r²SCAN ΔSCF on r²SCAN+rVV10 geometries gives a surface Cu atom (bonded to 9 Cu, and to C of the adsorbate; 0.1 Å above the adsorbate-free surface's top heavy atom; one of 3 alike) beside intact adsorbed CH3 on uncovered (111) face of copper (surface coverage 1.14 nm⁻²) a Cu 2p3/2 core-level binding energy (CLBE, Fermi-level reference, aligned to one measured peak) of 932.64 eV, a Cu 2p3/2 core-level shift with respect to the substrate line of -0.16 eV, an initial-state component of the Cu 2p3/2 binding energy shift with respect to the substrate line of -0.17 eV and a Cu 2p3/2 XPS shift due to final-state effects, measured from the substrate's own peak of 0.01 eV.